{"compound": "AlN", "system": "point defect Mn_Al, charge -1, spin 5/2, about C3v symmetry, nucleus: Al with 4 N at 1.84 to 1.91 Å, 3.08 Å from the atom with the most spin, mean of 3 alike", "method": "PBEsol on HSE06 geometries", "²⁷Al CQ [MHz]": -4.11, "site spin magnetisation (Voronoi-cell integration) [electrons]": 0.012}
{"compound": "a-In-Ga-O (cation ratio In:Ga = 3:1)", "system": "O atom (of those within 4 Å) whose 1s level changes most at interstitial H (charge -1)", "method": "LAK ΔSCF on r²SCAN geometries", "remark": "not checked against measurements; a learned potential made the glass; some sites may ionize in a larger cell; some sites aren't minima in HSE06; some sites include a lasting rearrangement of the glass; most sites probably have a lower form", "dispersion (1 s.d.) of oxygen 1s core-level shifts among 34 sites [eV]": 0.40}